DFT results

With rev-vdW-DF2//r2SCAN+rVV10, we obtain for the reaction O-[C3H9Si]* + MoO2Cl2 → O-MoOCl2(O[C3H9Si])* at a full inhibitor layer of (dimethylamino)trimethylsilane (bound by SiMe3(NMe2) + H* → SiC3H9* + C2H7N; 3.4 per nm²) on (OH + H)/Si(100)-(2×1) (1 OH and 1 H per dimer, all OH on the same side of the row) (supercell area of 1.18 nm²) (remark: not checked against measurements; an electron may have moved between the precursor and the surface) an ETS relative to the separated reactants of 2.15 eV and an ETS − EIS, with the adsorbed state as initial state (IS) of 2.43 eV.
Calculations on the reaction [C3H7O]* + Hf(NMe2)4 → NMe2* + [C3H7O]Hf(NMe2)3 (Hf(NMe2)4 = tetrakis(dimethylamido)hafnium) at a full inhibitor layer of isopropanol (bound by iPrOH + OH* → C3H7O* + H2O; 5.0 per nm²), less one molecule per cell, on a-HfO2 (6.7 OH/nm²) (1.19 nm² periodic slab, gas held at 10 Pa) with transition-state theory on ωB97M-V//r2SCAN+rVV10 (remark: not checked against measurements; an unconfirmed saddle; one patch of a glass that a learned potential made; with estimated vibrations) yield a common logarithm of the net per-site reaction rate in s⁻¹ at 150 °C, competition from other reactions ignored of -32.4, a common logarithm of the net per-site reaction rate in s⁻¹ at 250 °C, competition from other reactions ignored of -27.7 and a common logarithm of the net per-site reaction rate in s⁻¹ at 350 °C, competition from other reactions ignored of -24.5.
With transition-state theory on rev-vdW-DF2//r2SCAN+rVV10, we obtain for the reaction [C5H7O2]* + MoCp2H2 → H* + [C5H7O2]MoH(C5H5)2* (MoCp2H2 = bis(cyclopentadienyl)dihydridomolybdenum) at a full inhibitor layer of acetylacetone (enol) (bound by Hacac → C5H7O2* + ½ H2; 2.7 per nm²) on bare W(110) surface (1.48 nm² periodic slab, gas held at 10 Pa) (remark: not checked against measurements; from a constrained structure, not a true saddle; the final products' energy is unknown; with estimated vibrations) a common logarithm of the net per-site reaction rate in s⁻¹ at 150 °C, competition from other reactions ignored of -61.1, a common logarithm of the net per-site reaction rate in s⁻¹ at 250 °C, competition from other reactions ignored of -49.6 and a common logarithm of the net per-site reaction rate in s⁻¹ at 350 °C, competition from other reactions ignored of -41.8.
With transition-state theory on optB88-vdW//r2SCAN+rVV10, we obtain for the reaction C8H17S* + H2 → OctSH + H* at a full inhibitor layer of 1-octanethiol (bound by OctSH → C8H17S* + ½ H2; 6.1 per nm²) on bare Cu(111) surface (1.48 nm² periodic slab, gas held at 10 Pa) (remark: r2SCAN+rVV10 missed its lab check on layers' densities and losses; a higher saddle may lie on the way) a log10(k_−1/s⁻¹) for the reverse step at 250 °C of 10.0 and a log10 of the reaction probability at 250 °C of -20.0.
With transition-state theory on rev-vdW-DF2//r2SCAN+rVV10, we obtain for the reaction Y(MeCp)3 → C18H20Y* + H* (by C-H scission, on the surface's metal atoms; Y(MeCp)3 = tris(methylcyclopentadienyl)yttrium) at a full inhibitor layer of aniline (bound by aniline → C6H6N* + ½ H2; 4.5 per nm²) on TiN(100) (clean surface) (1.78 nm² periodic slab, gas held at 10 Pa) (remark: not checked against measurements; a higher saddle may lie on the way; from a constrained structure, not a true saddle; with estimated vibrations) an Arrhenius activation energy of the reaction from the adsorbed state at 250 °C of 3.25 eV, a log10 of the first-order rate constant for reaction of the adsorbed species, in s⁻¹, at 250 °C of -18.0 and a log10 of the reaction probability at 250 °C of -32.7.
With optB88-vdW//r2SCAN+rVV10, we obtain for the reaction [C5H7O2]* + CoCp(CO)2 → [C5H7O2]Co(C5H5)(CO)* + CO (CoCp(CO)2 = dicarbonyl(cyclopentadienyl)cobalt) at a full inhibitor layer of acetylacetone (enol) (bound by Hacac → C5H7O2* + ½ H2; 2.7 per nm²) on bare Co(0001) surface (supercell area of 1.47 nm²) (remark: not checked against measurements) an E(adsorbed products) − E(separated reactants) of 1.31 eV and an E(separated products) − E(separated reactants) of 1.45 eV.
Calculations on MoO2Cl2 adsorbed on a full inhibitor layer of (dimethylamino)dimethyl(3,3,3-trifluoropropyl)silane (bound by SiMe2(C2H4CF3)(NMe2) + H* → SiC5H10F3* + C2H7N; 2.1 per nm²), less one molecule per cell, on a-SiO2 (4.1 OH/nm²) (1.45 nm² periodic slab, gas held at 10 Pa) with transition-state theory on HSE06-D3(BJ)//r2SCAN+rVV10 (remark: not checked against measurements; one patch of a glass that a learned potential made; the slab has a lower form; with estimated vibrations) yield a log10 of the equilibrium fractional coverage of the molecular (non-dissociated) precursor state at 400 °C, ignoring its reactions of -8.2.
Calculations on the reaction Si-H* + MoCl5 → Si-MoCl4* + HCl on Si0.5Ge0.5(100)(2×1) at 1 ML H coverage (one H on each dimer atom) (1.22 nm² periodic slab, gas held at 10 Pa) with transition-state theory on rev-vdW-DF2//r2SCAN+rVV10 (remark: this method missed its lab check on sticking probabilities; one random arrangement of the alloy; with estimated vibrations) yield a log10 of the first-order rate constant for reaction of the adsorbed species, in s⁻¹, at 250 °C of 6.0.
Calculations on the reaction N-H* + HfCp(NMe2)3 → N-Hf(C5H5)(NMe2)2* + HNMe2 (HfCp(NMe2)3 = (cyclopentadienyl)tris(dimethylamido)hafnium) on β-Si3N4(0001) terminated with 6.0 Cl/nm² and 6.0 NH/nm² (1.50 nm² periodic slab, gas held at 10 Pa) with transition-state theory on HSE06-D3(BJ)//r2SCAN+rVV10 (remark: r2SCAN+rVV10 missed its lab check on sticking probabilities; a higher saddle may lie on the way; an unconfirmed saddle; an upper limit; with estimated vibrations) yield a log10 of the first-order rate constant for reaction of the adsorbed species, in s⁻¹, at 250 °C of -24.1.
With rev-vdW-DF2//r2SCAN+rVV10, we obtain for the reaction RuO4 → RuO4* (between the inhibitors) at a full inhibitor layer of butanoic acid (bound by nPrCOOH → C4H7O2* + ½ H2; 6.3 per nm²), less one molecule per cell, on bare Ru(0001) (1.57 nm² cell) (remark: not checked against measurements; the inhibitors move aside, over an unknown barrier; the top may be a constrained point on the way into the layer) an ETS relative to the separated reactants of 0.02 eV.
Calculations on the reaction hexyne → C6H9* + H* (by C-H scission; hexyne = 3-hexyne) on model Ru native oxide: disordered RuO2 overlayer on Ru(0001), 3.8 OH per nm² (supercell area of 1.57 nm²) with r2SCAN+rVV10 (remark: this method missed its lab check on barriers; one patch of a glass that a learned potential made) yield an ETS − EIS, with the adsorbed state as initial state (IS) of 1.25 eV and an ETS relative to the separated reactants of -0.15 eV.
With transition-state theory on optB88-vdW//r2SCAN+rVV10, we obtain for the reaction Ru(cymene)(chd) → Ru(chd)* + cymene* (Ru(cymene)(chd) = (1,3-cyclohexadiene)(p-cymene)ruthenium) on bare Pt(111) surface (1.07 nm² periodic slab, gas held at 10 Pa) (remark: r2SCAN+rVV10 missed its lab check on sticking probabilities; from a constrained structure, not a true saddle; its electronic state is in doubt; with estimated vibrations) a log10(k_−1/s⁻¹) for the reverse step at 250 °C of 8.0.
Calculations on the reaction O-H* + HfCl4 → O-HfCl3* + HCl at a full inhibitor layer of butanethiol (bound by BuSH + OH* → C4H9S* + H2O; 5.8 per nm²), less one molecule per cell, on hydroxylated (0001) face of hexagonal La2O3 at an areal OH density of 10.0 nm⁻² (1.20 nm² periodic slab, gas held at 10 Pa) with transition-state theory on r2SCAN+rVV10 (remark: not checked against measurements; from a constrained structure, not a true saddle; the slab has a lower form; the surface has many forms, and lower ones may exist; the true top may be higher; with estimated vibrations) yield an Arrhenius activation energy of the reaction from the adsorbed state at 250 °C of 0.47 eV, a lg(A/s⁻¹) for the forward reaction of the adsorbed reactant, T = 250 °C of 12.2, a log10 of the first-order rate constant for reaction of the adsorbed species, in s⁻¹, at 250 °C of 7.7 and a log10 of the reaction probability at 250 °C of -4.5.
Calculations on H2 adsorbed on amorphous MoO3 (OH coverage 4.1 nm⁻²) as native molybdenum oxide, functionalized via O-H* + MoF6 → O-MoF5* + HF (supercell area of 1.46 nm²) with rev-vdW-DF2//r2SCAN+rVV10 (remark: not checked against measurements; one patch of a glass that a learned potential made; the precursor's own reaction is doubtful) yield a molecular E_ads, negative for exothermic adsorption of -0.08 eV.
Calculations on MoCl5 adsorbed on a full inhibitor layer of trimethoxy(phenyl)silane (bound by SiPh(OMe)3 + H* → SiC8H11O2* + CH4O; 1.8 per nm²) on a-Al2O3 (7.2 OH/nm²) (supercell area of 1.11 nm²) with rev-vdW-DF2//r2SCAN+rVV10 (remark: not checked against measurements; one patch of a glass that a learned potential made; the slab has a lower form) yield a molecular E_ads, negative for exothermic adsorption of -0.79 eV.
Calculations on the reaction [C4H10O3P]H* + Hf(NMe2)4 → [C4H10O3P]Hf(NMe2)3* + HNMe2 (Hf(NMe2)4 = tetrakis(dimethylamido)hafnium) at a full inhibitor layer of butylphosphonic acid (bound by BuPO3H2 + OH* → PC4H10O3* + H2O; 4.5 per nm²), less one molecule per cell, on hydroxylated m-ZrO2(-111) surface (4.5 bridging OH/nm²) (1.33 nm² periodic slab, gas held at 10 Pa) with transition-state theory on ωB97M-V//r2SCAN+rVV10 (remark: not checked against measurements; the reference layer relaxed to a lower form; the top may be a constrained point on the way into the layer; with estimated vibrations) yield an Arrhenius activation energy of the reaction from the adsorbed state at 250 °C of 0.09 eV, a log10 of the first-order rate constant for reaction of the adsorbed species, in s⁻¹, at 250 °C of 10.2 and a log10 of the reaction probability at 250 °C of -1.2.
Calculations on (1-ethyl-1,4-cyclohexadiene)(ethylbenzene)ruthenium adsorbed on a-InGaZnO4 (6.9 OH/nm²) (1.16 nm² periodic slab, gas held at 10 Pa) with transition-state theory on rev-vdW-DF2//r2SCAN+rVV10 (remark: not checked against measurements; crowded by its periodic images; one patch of a glass that a learned potential made; the slab has a lower form) yield a log10 of the equilibrium fractional coverage of the molecular (non-dissociated) precursor state at 250 °C, ignoring its reactions of -5.6.
Calculations on the reaction butanal → C4H7O* + H* (by C-H scission, on the surface's metal atoms) on bare cubic TaN(100), distorted (supercell area of 1.54 nm²) with r2SCAN+rVV10 (remark: this method missed its lab check on barriers; a bond of the adsorbed molecule is much longer than in the gas; a lower path may exist; a structure isn't fully relaxed; its electronic state is in doubt; the ideal slab's distortion is peculiar to this cell) yield an ETS − EIS, with the adsorbed state as initial state (IS) of 1.35 eV.
Calculations on Mo(CO)6 adsorbed on bare CoSi2(111) slab with a Si-Co-Si top trilayer (supercell area of 1.10 nm²) with rev-vdW-DF2//r2SCAN+rVV10 (remark: not checked against measurements; a lower, reacted state exists; includes a rearrangement of the surface; the adsorbed molecule has a nearly broken bond) yield a molecular E_ads, negative for exothermic adsorption of -0.45 eV.
With transition-state theory on rev-vdW-DF2//r2SCAN+rVV10, we obtain for tetrakis(dimethylamido)hafnium adsorbed on a full inhibitor layer of butylphosphonic acid (bound by BuPO3H2 + OH* → PC4H10O3* + H2O; 1.4 per nm²) on OH-terminated a-WO3 (4.1 OH/nm²) as a model for tungsten native oxide (1.46 nm² periodic slab, gas held at 10 Pa) (remark: not checked against measurements; one patch of a glass that a learned potential made; with estimated vibrations) a log10 of the equilibrium fractional coverage of the molecular (non-dissociated) precursor state at 250 °C, ignoring its reactions of -9.1.
Calculations on triisobutylaluminium adsorbed on a full inhibitor layer of butanethiol (bound by BuSH → C4H9S* + ½ H2; 5.9 per nm²), less one molecule per cell, on bare Mo(110) surface (1.54 nm² periodic slab, gas held at 10 Pa) with transition-state theory on rev-vdW-DF2//r2SCAN+rVV10 (remark: not checked against measurements; with estimated vibrations) yield a log10 of the equilibrium fractional coverage of the molecular (non-dissociated) precursor state at 250 °C, ignoring its reactions of -10.1.
Calculations on the initial uptake of tetrakis(ethylmethylamido)hafnium with no inhibitor on Mo(110) bearing 0.5 ML O at threefold hollow sites, (2×1) ordered, versus amorphous SiO2 terminated by 4.1 OH per nm² (precursor pressure of 10 Pa) with transition-state theory on r2SCAN+rVV10 (no better than guessing on published processes) (remark: this method missed its lab check on sticking probabilities; first steps on ideal surfaces, not a film's selectivity; one patch of a glass that a learned potential made; the slab has a lower form; this approach missed its lab check on selectivity; uptake on O-covered Mo may be too high; uptake on SiO2 may be too high) yield a log₁₀ of the ratio of uptake rates, O-covered Mo to SiO2, at 150 °C of 0.0, a log₁₀ of the ratio of uptake rates, O-covered Mo to SiO2, at 250 °C of 0.0 and a log₁₀ of the ratio of uptake rates, O-covered Mo to SiO2, at 350 °C of 0.0.